First-principles data

oxygen substituting for a single rhodium atom 3.3 Å beneath the silicon-terminated (011) surface of RhSi in the MnP structure, c > a > b cell setting, O does not stay on the site when relaxed by RPBE on rescaled rev-vdW-DF2 geometries (remark: the same calculation in rev-vdW-DF2 missed its lab check on pure metals) → substitution energy of O for Rh (O referenced to gas-phase H₂O minus H₂, Rh to solid Rh) 2.94 eV
zinc-blende GeSi (space group F4̄3m), Ru substituting for Ge (RuGe), ordered model, charge q = 0, n_def = 1×10²⁰ cm⁻³ by PBEsol (partly with r²SCAN force constants) + T-matrix and Boltzmann transport (remark: the same calculation in r2SCAN missed its lab check; from a small supercell, whose images affect the defect strongly; the real, disordered material conducts heat much less well) → phonon thermal conductivity degradation (T = 300 K) 37 %, additional thermal resistivity at 300 K 5.4 m K/kW
lanthanum- and germanium-doped Pca2_1 Hf₀.₅Zr₀.₅O₂ with the two dopants on 12.5% and 6.25% of the cation sites respectively and 3.12% of the O sites vacant for charge compensation, fully relaxed Hf₁₃Zr₁₃La₄Ge₂O₆₂ supercell, one special quasi-random structure by HSE06 (remark: the polar phase is strongly distorted) → ⟨ε^S⟩, static relative permittivity 24.4, εaa(0) at fixed strain, a being the long axis 22.0, clamped static relative permittivity along b 25.6, εc at fixed strain (static, polar axis) 25.5
beta-Ga₂O₃ (space group C2/m), N interstitial (Nᵢ), total magnetization (μB): 2 for q = +1, 1 for q = 0, metastable minimum for q = +1 by HSE06 (remark: the host also self-traps holes; such energies were too low in their lab check) → vertical optical emission energy, defect to valence band, charge 0 before capture 0.79 eV, vertical excitation energy from the VBM to the defect level, initial charge state +1 3.65 eV